Computed values

[r2SCAN+rVV10] rhombohedral TiP2Se6 (R3, #146): Vzz at the Ti nucleus = -2.10 ×10²¹ V/m², asymmetry parameter of the electric field gradient at Ti = 0.00, magnitude of the Ti quadrupole coupling constant = 12.6 MHz, max. NQR freq. (Ti) = 2.69 MHz
[r2SCAN] monoclinic In3MgBa3 (C2/m, #12): Vzz at the Mg nucleus = 0.54 ×10²¹ V/m², asymmetry parameter of the electric field gradient at Mg = 0.24, magnitude of the Mg quadrupole coupling constant = 2.59 MHz, max. NQR freq. (Mg) = 0.769 MHz